{"formula": "Ba2ZrTiN4", "sg": "P4/nmm", "xc": "r2SCAN meta-GGA", "ρ [g/cm³]": 5.69, "energy relative to competing phases [meV/atom]": 13, "cohesive energy per atom [eV atom⁻¹]": 5.72}
{"formula": "Cs3Cu2O5", "sg": "C2/m", "xc": "r2SCAN meta-GGA", "ρ [g/cm³]": 4.25, "cohesive energy per atom [eV atom⁻¹]": 3.47}
{"formula": "Li5BO4", "sg": "Cmcm", "xc": "r²SCAN+rVV10", "ρ [g/cm³]": 2.31, "energy relative to competing phases [meV/atom]": 45, "cohesive energy per atom [eV atom⁻¹]": 4.85}
{"formula": "orthorhombic RbBaAuO₂", "sg": "Cmmm, No. 65", "xc": "r2SCAN meta-GGA", "ρ [g/cm³]": 6.93, "energy relative to competing phases [meV/atom]": 27, "cohesive energy per atom [eV atom⁻¹]": 4.05}
{"formula": "tetragonal CsPb₂Nb₃O₁₀", "sg": "P4/mmm, No. 123", "xc": "GGA-PBE", "ρ [g/cm³]": 6.58, "energy relative to competing phases [meV/atom]": 10, "cohesive energy per atom [eV atom⁻¹]": 5.94}
{"formula": "tetragonal LiNi₂FeO₄", "sg": "I4/mmm, No. 139", "xc": "r²SCAN+rVV10", "ρ [g/cm³]": 5.79, "energy relative to competing phases [meV/atom]": 1, "cohesive energy per atom [eV atom⁻¹]": 5.05}
{"formula": "orthorhombic SrMo₂O₇", "sg": "Ibam, No. 72", "xc": "r2SCAN meta-GGA", "ρ [g/cm³]": 3.72, "energy relative to competing phases [meV/atom]": 66, "cohesive energy per atom [eV atom⁻¹]": 5.72}
{"formula": "orthorhombic phosphorus oxybromide (POBr₃)", "sg": "Pnma, No. 62", "xc": "r²SCAN+D4", "ρ [g/cm³]": 3.23, "energy relative to competing phases [meV/atom]": 10, "expt.": "POBr3 (phase not stated): density = 3.342 g/cm³ (194 K)"}
{"formula": "CsCl-type nickel beryllide", "xc": "GGA-PBEsol", "ρ [g/cm³]": 6.52, "electronic DOS g(E_F) [per eV per atom]": 0.57, "expt.": "density = 6.25 g/cm³ (B2)"}
{"formula": "LaFe2PN", "sg": "Cmcm", "xc": "r2SCAN meta-GGA", "ρ [g/cm³]": 6.77, "cohesive energy per atom [eV atom⁻¹]": 5.20, "electronic DOS g(E_F) [per eV per atom]": 0.44}
{"formula": "tetragonal scandium niobate (ScNbO₄)", "sg": "P4/nbm, No. 125", "xc": "r2SCAN meta-GGA", "ρ [g/cm³]": 5.19, "cohesive energy per atom [eV atom⁻¹]": 6.96}
{"formula": "tetragonal K₂CaTa₂O₇", "sg": "I4/mmm, No. 139", "xc": "r2SCAN meta-GGA", "ρ [g/cm³]": 5.80, "energy relative to competing phases [meV/atom]": 6, "cohesive energy per atom [eV atom⁻¹]": 6.27}
{"formula": "schreibersite (Fe₂NiP)", "xc": "r2SCAN meta-GGA", "ρ [g/cm³]": 7.52, "energy relative to competing phases [meV/atom]": 15, "cohesive energy per atom [eV atom⁻¹]": 4.66, "electronic DOS g(E_F) [per eV per atom]": 0.57}
{"formula": "orthorhombic barium titanate (BaTiO₃)", "sg": "C222₁, No. 20", "xc": "r²SCAN+rVV10", "ρ [g/cm³]": 5.73, "energy relative to competing phases [meV/atom]": 38, "cohesive energy per atom [eV atom⁻¹]": 6.59, "expt.": "BaTiO3 (phase not stated): density = 6.02 g/cm³ (with 0.45 wt% Fe2O3)"}
{"formula": "orthorhombic vanadium tetrafluoride (VF₄)", "sg": "Cmme, No. 67", "xc": "r²SCAN+U+rVV10", "ρ [g/cm³]": 2.48, "energy relative to competing phases [meV/atom]": 47, "expt.": "VF4 (P21/m): density = 3.15 g/cm³"}
{"formula": "rhombohedral Ba₃Fe₂RuO₉", "sg": "R3m, No. 160", "xc": "r2SCAN meta-GGA", "ρ [g/cm³]": 6.33, "energy relative to competing phases [meV/atom]": 6, "cohesive energy per atom [eV atom⁻¹]": 5.36}